Calculated properties

Calculations on PbSiPAs [#160] (at a pressure of 2 GPa) with rev-vdW-DF2 (remark: doubtful) yield a D(E) averaged from about 0.2 eV below to about 0.2 eV above EF of 0.289 states/eV per atom.
Calculations on rock-salt InSb with PBEsol yield a D(E) averaged from about 0.2 eV below to about 0.2 eV above EF of 0.622 states/eV per atom and a mean Fermi velocity ⟨vF⟩ of 10.19 10⁵ m/s.
With AM05, we obtain for YTi2Ga2Sb [#99] (at a pressure of 2 GPa) a D(E) averaged from about 0.2 eV below to about 0.2 eV above EF of 0.655 states/eV per atom.
Calculations on fluorite-type LuH2 with WC yield a D(E) averaged from about 0.2 eV below to about 0.2 eV above EF of 0.195 states/eV per atom and a mean Fermi velocity ⟨vF⟩ of 7.122 10⁵ m/s.
Calculations on CdSnTe2 [#99] with SCAN yield a D(E) averaged from about 0.2 eV below to about 0.2 eV above EF of 0.371 states/eV per atom.
With PBEsol, we obtain for Cd2Sn2STe3 [#47] a D(E) averaged from about 0.2 eV below to about 0.2 eV above EF of 0.221 states/eV per atom.
Calculations on LaCoAs3 [C2/m] with PBEsol yield a D(E) averaged from about 0.2 eV below to about 0.2 eV above EF of 0.538 states/eV per atom, a spin polarization P close to the Fermi level of -18.37 % and a largest on-site spin moment of 0.450 μ_B.
With PBE, we obtain for ZrMoCN [P3m1] a D(E) averaged from about 0.2 eV below to about 0.2 eV above EF of 0.734 states/eV per atom and a mean Fermi velocity ⟨vF⟩ of 3.068 10⁵ m/s.